[DFT (LDA)] rutile VO2 (P42/mnm), (001) surface, 5.6 Å film: density of states within about 0.2 eV of the Fermi energy = 0.648 states/eV per atom, electron spin polarization in an energy window around E_F = 57.83 %, maximum spin magnetic moment on a single atom = 0.987 μ_B
[MS-PBEl] SrPt2CuGa intermetallic (I-4m2), (100) face, d_slab = 4.2 Å: density of states within about 0.2 eV of the Fermi energy = 0.423 states/eV per atom